Calculated properties

Hf<sub>3</sub>O<sub>20</sub>Th<sub>7</sub> (31-1) in #1 by r2SCAN => surface energy 1.0 J/m²